Formula	Symmetry	Case	Theory	Result
CsIn2Sb3	Pm	-	r2SCAN+rVV10	bulk modulus B 26 GPa
MgV2Si21O48	C2	-	HSE06	calculated energy gap 3.94 eV
calcium orthogermanate	Fd-3m	-	r²SCAN	magnetic moment 0.00 μ_B/atom
Ir₂TaTi(101) surface	P4/mmm	-	r²SCAN	E_surf 2.47 J m-2
O₇SbSc₃	C222₁	-	PBEsol	magnetic moment 0.00 μ_B/atom
BCTa₂	Cmcm	-	r²SCAN	ΔH_f -0.73 eV per atom
Bi3Sb2Br5F10	C2/m	-	r2SCAN+rVV10	average volume per atom 19.8 Å^3/atom
GeSi2C3	Cmc21	interstitial H	the study of a defect (r2SCAN+rVV10, against HSE06's band edges)	ΔE_f of the defect at midgap under optimal growth conditions for its formation 3.07 eV